{"compound": "polar dissociation of an isolated CuBr2 molecule to CuBr⁺ and Br⁻ by electron impact", "method": "ωB97M-V//ωB97X-D3(BJ)", "remark": "not checked against measurements; the double hybrid and the other functionals disagree", "thermochemical threshold energy at 0 K [eV]": 8.22}
{"compound": "gas-phase dissociative ionization e⁻ + AlMe(OH2) → AlMe + H2O⁺ + 2 e⁻", "method": "PBE0-D3(BJ)//ωB97X-D3(BJ)", "remark": "not checked against measurements", "thermochemical threshold energy at 0 K [eV]": 12.71}